Calculated properties

formula, system, theory, remark, result
In2O3 in the amorphous state, "In atom (bonded to 6 O; 3.70 Å from the defect) at an O vacancy holding two H (charge +2; as one H on metal and a hydroxyl; the missing O was bonded to 3 In; nearest metals In at 2.2 Å, In at 2.3 Å, In at 2.4 Å, In at 3.2 Å and In at 3.2 Å)", r2SCAN, "such values missed their lab check, which had only other elements; a learned potential made the glass", ¹¹⁵In quadrupolar coupling constant C_Q -114 MHz; asymmetry parameter η of the electric field gradient tensor 0.88
a-In–Ga–Zn–O with cation ratio In:Ga:Zn = 3:1:1, "In atom (bonded to 6 O; 3.98 Å from the defect) at an O vacancy (charge 0; the missing O was bonded to 2 In, 1 Ga and 1 Zn; nearest metals Ga at 1.4 Å, In at 2.0 Å, In at 2.2 Å, Zn at 2.6 Å and Ga at 3.2 Å)", HSE06 on r2SCAN geometries, "such values missed their lab check, which had only other elements; a learned potential made the glass; it may ionize in a larger cell", ¹¹⁵In quadrupolar coupling constant C_Q 224 MHz